First-principles data

r2SCAN on r2SCAN+rVV10 geometries gives a surface Ru atom (bonded to 6 Al and 4 Ru, and to Br of the adsorbate; 0.1 Å above the adsorbate-free surface's top heavy atom; one of 5 alike) beside reacted TiBr4 (split into Br3Ti (on Al and Ru) and Br (on Ru)) on bare RuAl(110) surface (at a coverage of 1.00/nm²) (remark: other products may be lower) a ground-state QTAIM charge of Ru of -1.60 e, a Bader atomic charge q(Ru) in the core-hole final state, hole charge counted of -1.44 e and a spread of the Ru 3d5/2 initial-state shifts across like atoms (highest minus lowest) of 0.14 eV.
DFT (r2SCAN) gives an O atom (bonded to 2 In and 1 Ga; to 2 In, 1 Ga and 1 Zn without the defect; 3.88 Å from the defect) at interstitial H (charge -1; as a hydroxyl; nearest metals Zn at 2.4 Å, In at 2.6 Å, In at 2.6 Å, Zn at 2.8 Å and In at 3.2 Å) in amorphous InGaZnO4 (remark: such values missed their lab check; a learned potential made the glass; it may ionize in a larger cell; metals trap two of the electrons, and in HSE06 such forms are almost never as stable as charge +1; includes a lasting rearrangement of the glass) a ¹⁷O quadrupole coupling constant (C_Q) of 5.05 MHz and an asymmetry parameter of the nuclear quadrupole interaction of 0.35.
r2SCAN ΔSCF on r2SCAN+rVV10 geometries predicts that a C atom (in a molecule with no bond to the surface; bonded to 2 H and 2 C; one of 2 alike) of intact adsorbed BuOH on am-SiO2 with a surface OH concentration of 4.1 per nm² (at a coverage of 0.69/nm²) (remark: its lab check passed, but had no case like this; one small patch, and a learned potential made the glass; the surface is metastable, as it has a lower form) has a binding energy E_b of the carbon 1s level with respect to the vacuum level of the surface without adsorbates (calibrated to one measured line) of 289.70 eV.
PBEsol on r2SCAN geometries gives a cobalt-for-titanium substitution (Co_{Ti}) in TiAl3 (I4/mmm, tetragonal) (remark: not checked against measurements) a heat of solution of cobalt (references: bulk Co and bulk Ti) of 1.36 eV.